ZrCuSi2 (space group P4/nmm), (100) surface, 7.3 Å film by AM05 (remark: doubtful: it includes the strain energy of another functional's geometry) -> surface energy per unit area 2.24 J/m2
ordered W0.8Mo0.2 (space group R-3m) by DFT (PBEsol) -> unit-cell edge length a 4.453 Å, c-axis length 13.64 Å, D_calc 17.68 g/cm³, mean nearest-neighbour distance 2.727 Å, minimum atomic pair distance r_min 2.727 Å